## WSiC2 (P-4m2)
rSCAN results
remark: doubtful: it includes the strain energy of another functional's geometry
formation energy: 0.43 eV/atom

## ZrVGe2 (P4/mmm)
PBEsol results
formation energy: -0.26 eV/atom

## anatase TiO2 (I4_1/amd)
r²SCAN results
formation energy: -3.37 eV/atom
expt.: formation enthalpy = -939.7 kJ/mol (anatase, 298 K)

## RuAlN2 (P-4m2)
optB88-vdW results
remark: doubtful: it includes the strain energy of another functional's geometry
formation energy: -0.46 eV/atom

## YGaN2 (P-4m2)
PBEsol results
formation energy: -0.90 eV/atom

## ZrNb2C (P6_3/mmc)
PBEsol results
formation energy: -0.33 eV/atom

## TiZn3 (Fm-3m)
PBEsol results
formation energy: -0.11 eV/atom

## NaN3 (R-3m)
rVV10 results
remark: doubtful: it includes the strain energy of another functional's geometry
formation energy: -0.12 eV/atom
expt.: formation enthalpy = 5.19 kcal/mol (298 K)

## MoNb2N3 (P-6m2)
r²SCAN results
formation energy: -1.01 eV/atom

## antiperovskite Ti3InC (Pm-3m)
r²SCAN results
formation energy: -0.68 eV/atom

## ScAuGe (P6_3mc)
PBE results
remark: doubtful: it includes the strain energy of another functional's geometry
formation energy: -0.75 eV/atom

## W2NbCN2 (P3m1)
PET-OMat-S (machine-learned potential) results
formation energy: -0.47 eV/atom

## Ti2CuIn (I4/mmm)
PBEsol results
formation energy: -0.13 eV/atom

## Mg2Ni3N (R-3m)
r²SCAN results
formation energy: 0.18 eV/atom

## α-quartz SiO2
PBEsol results
formation energy: -2.77 eV/atom
expt.: formation enthalpy = -911 kJ/mol (α quartz, 298.15 K)

## perovskite-type YRh3B (Pm-3m)
LDA results
formation energy: -0.78 eV/atom